First-principles data

Task: estimate the r2SCAN molecular dynamics result for the recoil ejection of SiO from the surface of Si$_{0.5}$Ge$_{0.5}$(100)-(2×1) with one H per dimer atom plus 0.8 additional O per nm² (whole-group outward normal kick of SiO (shared ligands counted), surface bonds 3 Si-Ge + 1 O-Si, Si depth 2.83 Å below the highest atom, 1.22 nm² cell at 0 K) (remark: not checked against measurements).
Answer: estimated kinetic energy of outward center-of-mass motion of escaped SiO for a recoil of 10.31 eV 1.44 eV and estimated kinetic energy of outward center-of-mass motion of escaped SiO for a recoil of 10.63 eV 1.89 eV